First-principles data

At the r2SCAN + spin-orbit coupling level, C13H14O3 (P-1) shows a hole-band spin splitting of 0.00 meV, a k-linear spin-splitting coefficient of the valence band of 0.00 eV Å, a conduction-electron spin splitting of 0.00 meV and a conduction-band spin-splitting constant α of 0.00 eV Å.
According to r2SCAN + spin-orbit coupling, Fr3Mg2H7 (I4/mmm, No. 139) has a hole-band spin splitting of 0.00 meV, a k-linear spin-splitting coefficient of the valence band of 0.00 eV Å, a conduction-electron spin splitting of 0.00 meV and a conduction-band spin-splitting constant α of 0.00 eV Å.
According to r2SCAN + spin-orbit coupling, Li2CeSnCl8 (P-1, No. 2) has a hole-band spin splitting of 0.00 meV, a k-linear spin-splitting coefficient of the valence band of 0.00 eV Å, a conduction-electron spin splitting of 0.00 meV and a conduction-band spin-splitting constant α of 0.00 eV Å.
According to r2SCAN + spin-orbit coupling, RbK3Na2As2 (P3m1) has a hole-band spin splitting of 0.00 meV and a conduction-electron spin splitting of 0.00 meV.
At the r2SCAN + spin-orbit coupling level, AgH4F5 (I41/a, No. 88) shows a hole-band spin splitting of 0.00 meV, a k-linear spin-splitting coefficient of the valence band of 0.00 eV Å, a conduction-electron spin splitting of 0.00 meV and a conduction-band spin-splitting constant α of 0.00 eV Å.
According to r2SCAN + spin-orbit coupling, La2Ta3O8S2 (Pnnm) has a hole-band spin splitting of 0.00 meV, a k-linear spin-splitting coefficient of the valence band of 0.00 eV Å, a conduction-electron spin splitting of 0.00 meV and a conduction-band spin-splitting constant α of 0.00 eV Å.
At the r2SCAN + spin-orbit coupling level, As2Se2S (R3m) shows a hole-band spin splitting of 36 meV, a split-off gap in the conduction band of 0.29 eV, a conduction-electron spin splitting of 19 meV and a conduction-band spin-splitting constant α of 0.68 eV Å.
According to r2SCAN + spin-orbit coupling, Ag4BeF6 (Cc, No. 9) has a hole-band spin splitting of 23 meV, a k-linear spin-splitting coefficient of the valence band of 0.12 eV Å and a conduction-electron spin splitting of 0.00 meV.
At the r2SCAN + spin-orbit coupling level, C11H12ClNO4S (P-1, No. 2) shows a hole-band spin splitting of 0.00 meV, a k-linear spin-splitting coefficient of the valence band of 0.00 eV Å, a conduction-electron spin splitting of 0.00 meV and a conduction-band spin-splitting constant α of 0.00 eV Å.
At the r2SCAN + spin-orbit coupling level, Hf2Se3S3 (Pm, No. 6) shows a hole-band spin splitting of 0.00 meV, a k-linear spin-splitting coefficient of the valence band of 0.05 eV Å, a conduction-electron spin splitting of 3 meV and a conduction-band spin-splitting constant α of 0.10 eV Å.
According to r2SCAN + spin-orbit coupling, ZnIn2SeS3 (P2/m, No. 10) has a hole-band spin splitting of 0.00 meV, a k-linear spin-splitting coefficient of the valence band of 0.00 eV Å, a conduction-electron spin splitting of 0.00 meV and a conduction-band spin-splitting constant α of 0.00 eV Å.
According to r2SCAN + spin-orbit coupling, lead(II) metavanadate (C2/m, No. 12) has a hole-band spin splitting of 0.00 meV, a k-linear spin-splitting coefficient of the valence band of 0.00 eV Å, a conduction-electron spin splitting of 0.00 meV and a conduction-band spin-splitting constant α of 0.00 eV Å.